Calculated properties

Task: estimate the PBE0-D3(BJ) result for gaseous WHF3.
Answer: dipole moment μ 0.77 D, HOMO eigenvalue -6.55 eV, computed E_LUMO − E_HOMO 4.62 eV, zero-point vibrational energy 30.7 kJ/mol, S° at T = 298 K 339 J/(mol K) and strongest IR band position (harmonic) 690 cm⁻¹

Q: What does optB88-vdW//rev-vdW-DF2 give for CH3 adsorbed on Ru(10-15) (remark: the same calculation in rev-vdW-DF2 missed its lab check on binding energies)?
A: The free energy of adsorption with harmonic vibrational contributions at 200 °C and 10 Pa is -1.36 eV, the free energy of adsorption with harmonic vibrational contributions at 300 °C and 10 Pa is -1.12 eV and the free energy of adsorption with harmonic vibrational contributions at 400 °C and 10 Pa is -0.89 eV.

Task: estimate the HSE06 on r²SCAN+rVV10 geometries result for Pca21-phase HfO2 doped with 12.5% Gd and 6.25% Ge (cation-site basis) and containing 3.12% compensating O vacancies (O-site basis) (0 GPa, one Hf26Gd4Ge2O62 quasirandom supercell, spatially uniform +P to −P switching, cross-plane oxygen motion through Pbcm) (remark: not checked against measurements; includes an atom's hop to another site).
Answer: ferroelectric switching barrier 202.9 meV per formula unit

Q: What does scalar-relativistic r²SCAN give for an isolated neutral Ca–Sn atom pair (lowest-energy spin-unrestricted solution found)?
A: The net number of unpaired spins at a separation of 0.7 Å is 4, the net number of unpaired spins at a separation of 0.8 Å is 4, the net number of unpaired spins at a separation of 0.9 Å is 4, the net number of unpaired spins at a separation of 1 Å is 2, the net number of unpaired spins at a separation of 1.1 Å is 2 and the net number of unpaired spins at a separation of 1.2 Å is 0.00.

Q: What does HSE06 ΔSCF on r²SCAN+rVV10 geometries give for an O atom (in a molecule with no bond to the surface; bonded to C; accepting 2 H bonds from O) of intact adsorbed benzaldehyde on amorphous SiO2 with 4.1 OH per nm² (coverage 0.69 per nm²) (remark: its lab check passed, but had no case like this; one small patch, and a learned potential made the glass; the surface is metastable, as it has a lower form; at best metastable, as a reacted form is lower)?
A: The O 1s BE (vs. E_vac of the adsorbate-free surface, one-point calibration to experiment) is 537.99 eV and the O 1s binding energy shift relative to the substrate peak is -0.18 eV.

Task: estimate the transition-state theory on HSE06-D3(BJ)//r²SCAN+rVV10 result for the reaction O-H* + MoCl5 → O-MoCl4* + HCl at a full inhibitor layer of dichlorodimethylsilane (bound by SiMe2Cl2 + H* → SiC2H6Cl* + HCl; 3.6 per nm²) on amorphous Al2O3 with 7.2 OH per nm² (1.11 nm² cell, gas at 10 Pa) (remark: not checked against measurements; from a constrained structure, not a true saddle; one patch of a glass that a learned potential made; the final products' energy is unknown; the slab has a lower form; with estimated vibrations).
Answer: log10(net TOF / s⁻¹) at 250 °C, without competing reactions -42.6, log10(net TOF / s⁻¹) at 400 °C, without competing reactions -33.6 and log10(net TOF / s⁻¹) at 550 °C, without competing reactions -27.9

Task: estimate the DD-PBE0 result for (O2)_i in amorphous In–Ga–Zn–O (In:Ga:Zn = 2:1:2) (remark: a learned potential made the glass; not checked against measurements, and a related check on crystals missed).
Answer: site-to-site spread (1σ) in the 0/-2 transition level for sites next to voids 0.22 eV, site-to-site spread (1σ) in the 0/-1 transition level for sites next to voids 0.21 eV and site-to-site spread (1σ) in the -1/-2 transition level for sites next to voids 0.24 eV

Q: What does DFT (r2SCAN) give for an In atom (bonded to 6 O; 3.88 Å from the defect) at interstitial H (charge +1; as a hydroxyl; nearest metals In at 2.5 Å, In at 2.6 Å, In at 2.9 Å, In at 3.1 Å and In at 3.3 Å) in amorphous In2O3 (remark: not checked against measurements; a learned potential made the glass; the structure isn't a minimum in HSE06; without the cell's charged background, about 0.2 eV higher per unit of positive charge; with the core hole its sign may differ)?
A: The initial-state contribution to the In 1s binding energy shift from the average over In atoms in the defect-free film is 0.09 eV and the initial-state In 1s core-level shift (CLS) from the same atom's binding energy in the pristine structure is 0.07 eV.

Q: What does ωB97M-V//ωB97X-D3(BJ) give for the gas-phase fragmentation of SnCl(NH2)2⁺ to Cl⁺ and neutral Sn(NH2)2 (remark: not checked against measurements)?
A: The energy of dissociation at 0 K is 7.78 eV.

Task: estimate the ωB97M-V//ωB97X-D3(BJ) result for the gas-phase dissociation MoMe(CO)2 → MoMe(CO) + CO (remark: not checked against measurements).
Answer: bond dissociation energy at 0 K 1.46 eV

Task: estimate the r²SCAN+rVV10 result for one CO molecule in organosilicate glass (SiCOH) with CH3/Si = 1 (Si22C22O33H66 model) (at rest in the deepest energy well of a single cell, centered 2.7 Å from the closest atom of the undisturbed matrix, with a closest contact of 2.52 Å between O and H) (remark: the glass is a bond-switching model).
Answer: net molecular charge (Bader) -0.01 e, internuclear distance of the molecule's bond 1.137 Å, max. glass-atom displacement 0.31 Å and host strain energy 0.02 eV

Q: What does ωB97M-V//ωB97X-D3(BJ) give for the gas-phase dissociation Si(OMe)3(StBu) → Si(OMe)3 + StBu (remark: not checked against measurements)?
A: The bond dissociation energy at 0 K is 4.16 eV.

Q: What does rev-vdW-DF2 give for Mo_3 on clean MgO(100) (minimum-energy configuration found, non-reacted with the surface) (remark: the same calculation in r2SCAN+rVV10 missed its lab check)?
A: The E_b/n relative to isolated adatoms (positive = attractive) is 2.59 eV, the E_detach (one atom to an isolated adatom) is 3.22 eV, the excess energy per atom relative to the bulk metal is 3.58 eV and the cohesive energy per atom of the adsorbed cluster, including its bonding to the surface, vs. free atoms (positive = bound) is 3.18 eV.

Q: What does rev-vdW-DF2 give for the reaction NH2* → NH* + H* on Si-terminated hexagonal MoSi2(10-11)?
A: The N-H separation at the saddle point for the dissociating bond is 1.61 Å, the ν‡ (magnitude of the imaginary frequency, fixed slab) is 1304 cm⁻¹, the net charge on the adsorbate at the saddle point (Bader partitioning) is -1.18 e and the ZPE difference between transition state and initial state is -0.24 eV.

Q: What does r²SCAN with a full core hole give for an O atom (neighbours Zn at 1.90 Å (which has 4 O), Zn at 1.93 Å (4 O), In at 2.08 Å (4 O)) in amorphous InGaZnO4 of low density (4.75 g/cm³) (defect-free, quenched sample 3, 1 eV broadening, energy scale calibrated to ZnO's measured peak) (remark: such values missed their lab check; a learned potential made the glass)?
A: The O K-edge absorption onset at a cross section of 0.25 Mb is 531.12 eV, the spectral centroid E_c of the oxygen K-edge absorption in the range 528 to 548 eV is 538.39 eV, the energy position of peak 1 of 3 in the O K-edge X-ray absorption near-edge structure is 534.3 eV, the O K-edge NEXAFS peak energy (2nd peak out of 3) is 542.5 eV and the O K-edge photoabsorption peak location (no. 3 of 3) is 547.2 eV.

Task: estimate the PBE0-D3(BJ)/SMD//B3LYP-D4 result for the [PH(O)2-F]⁻ + OH⁻ reaction (P–F bond cleavage, aqueous) (adduct-free direct pathway, 1 M etchant, 3 added explicit waters) (remark: this method missed its lab check; the change with temperature is unreliable; continuum solvation is poor at so high a charge).
Answer: common logarithm of the transition-state theory (TST) rate per bond per second in 1 molar etchant at 80 °C -1.2

Task: estimate the DFT (r2SCAN) result for P incorporated on the O sublattice in B-niobium pentoxide (space group No. 15) (4e Wyckoff site, 2 Nb neighbours, mean distance 1.93 Å).
Answer: minimum P–Nb interatomic distance in charge state -1 2.32 Å and P displacement from the ideal lattice site, charge state -1 0.66 Å

Task: estimate the rev-vdW-DF2 result for the reaction CHOH* → COH* + H* on Ir(111) (remark: not checked against measurements).
Answer: ΔE_rxn (species adsorbed separately) -0.67 eV

Task: estimate the B2GP-PLYP-D3(BJ)//ωB97X-D3(BJ) result for dissociative electron ionisation of an isolated CFClBr2 molecule giving neutral CFBr2, Cl⁺ and 2 outgoing electrons (remark: this method's mean absolute error is over its lab check's limit).
Answer: thermodynamic threshold (T = 0 K) 15.98 eV

Q: What does HSE06-D3(BJ)//r²SCAN+rVV10 give for the etch step CH3F(g) → CH3 (on 1 O) + F (on 1 Ti) (CH3F breaking its C-F bond) on unmodified anatase TiO2(001) (periodic surface cell, 1.28 nm² in area) (remark: not checked against measurements; a higher saddle may lie on the way; the saddle covers only a later part of the step; the saddle covers only part of the step)?
A: The E_a,rev is 3.29 eV.

Task: estimate the r²SCAN-D4//ωB97X-D3(BJ) result for the gas-phase protolysis Ga(CH3)3 + H2O2 → Ga(CH3)2(OOH) + CH4.
Answer: enthalpy change of the reaction at 298 K -103.5 kJ/mol

Q: What does LAK on r²SCAN geometries give for an O atom (bonded to 3 In and 1 Zn; 2.91 Å from the defect) at an O vacancy (charge 0; the missing O was bonded to 4 In; nearest metals In at 1.9 Å, In at 2.0 Å, In at 2.6 Å, In at 2.6 Å and In at 3.6 Å) in amorphous In-Ga-Zn oxide (In:Ga:Zn = 3:1:1) (remark: such values missed their lab check; a learned potential made the glass)?
A: The C_Q(¹⁷O) is 1.32 MHz.

Task: estimate the DFT (r2SCAN) result for AuAl (space group No. 11) (remark: not checked against measurements).
Answer: percentage Al s character of the projected density of states at the Fermi level 17 %, Al-p fraction of the projected DOS at the Fermi energy 51 %, PDOS_Al-d(E_F)/ΣPDOS(E_F) 1 %, percentage Au s character of the projected density of states at the Fermi level 10 %, Au-p fraction of the projected DOS at the Fermi energy 7 % and PDOS_Au-d(E_F)/ΣPDOS(E_F) 14 %

Q: What does PBE0-D3(BJ)//ωB97X-D3(BJ) give for the gas-phase dissociative ionization e⁻ + n-C3F7I → n-C3F7⁺ + I + 2 e⁻ (parent molecule: heptafluoro-1-iodopropane)?
A: The thermodynamic threshold (T = 0 K) is 11.28 eV.